Task: estimate the DFT-HSE06 result for a (100)-oriented surface of Cs2IrCl4Br2 (I4/mmm) (t_film = 11.1 Å).
Answer: largest spin moment on one atom 0.668 μB

Task: estimate the DFT-PBEsol result for a (100)-oriented surface of ZnVO3 (Pnma) (t_film = 7.7 Å).
Answer: surface energy 0.91 J/m²

Q: What does SG4 give for a (10-10)-oriented film of Ti6SnSb2 (thickness: approx. 12 Å, indexing: ordered cell, substitution: Ta for outermost Ti)?
A: The theoretical band gap is 0.00 eV.

Task: estimate the DFT-HSE06 result for Mg substituting for In (site 1 of 2) in ZnIn2GeO6 (R3) (1 in 8).
Answer: net spin moment of the cell 1 μB

Q: What does DFT-PBEsol give for Mg2Au3Ag2Hg2 (Cm)?
A: The mean distance from Ag to its 12 nearest neighbours is 2.933 Å and the mean distance from Hg to its 12 nearest neighbours is 2.938 Å.

Q: What does DFT-r2SCAN give for the (100) surface of La4YSn3 (I4/mcm) (12.4 Å film)?
A: The density of states within about 0.2 eV of the Fermi level is 0.930 states/eV per atom.

Task: estimate the DFT-PBEsol result for a neutral Zn-on-Te antisite (site 1 of 2) in BeZnTe2 (Pmc21) (32-atom cell).
Answer: net spin moment of the cell 2 μB

Task: estimate the DFT-PBEsol result for CuAgB2C8N8 (F-43m).
Answer: bulk modulus 57 GPa